1. h-BN, Be$_{\mathrm{B}}$-Be$_{\mathrm{B}}$ associate, q = +1, S = 3/2, approximately C1 symmetry, experimental lattice: PBEsol on HSE06 geometries integrated spin density summed over all B sites 0.01 electrons, integrated spin density summed over all Be sites 0.04 electrons, integrated spin density summed over all N sites 2.95 electrons
2. wurtzite GaN [P63mc], B on Ga's site next to Sc on Ga's site, charge +1, spin 1/2, about Cs symmetry: DD-PBE0 on HSE06 geometries integrated spin density summed over all B sites 0.00 electrons, integrated spin density summed over all Ga sites -0.01 electrons, integrated spin density summed over all N sites 1.01 electrons, integrated spin density summed over all Sc sites 0.00 electrons
3. C [Fd-3m], B on C's site next to B on C's site, charge -1, spin 1/2, about D3d symmetry: HSE06 hybrid DFT integrated spin density summed over all B sites 0.62 electrons, integrated spin density summed over all C sites 0.38 electrons